When wurtzite ZnO with Be on 25% of the cation sites (stress-free, one quasi-random Zn36Be12O48 cell) is calculated with r2SCAN meta-GGA (remark: not checked against measurements), the lattice constant a is 3.097 Å and the lattice constant c is 4.990 Å.
We ran PBEsol at r2SCAN's lattice on N on O's site in HfZrO4 in Pc (polar orthorhombic phase, Hf and Zr in alternate (001) planes, charge +3, at a 3-fold site of O, C1 symmetry) (remark: the structure may be metastable in r2SCAN) and found that its mean distance from N to 2 O neighbours (for the defect's N) is 1.443 Å.